Calculated properties

PBEsol predicts that tetragonal strontium manganese carbide SrMn2C2 (I4/mmm) (remark: doubtful: it relaxed to a cell whose proportions differ from the given one's by over 8%) has a bulk modulus of 115 GPa. r2SCAN gives tetragonal strontium aluminum selenide SrAl2Se4 (I422) a volume of 27.1 Å³/atom.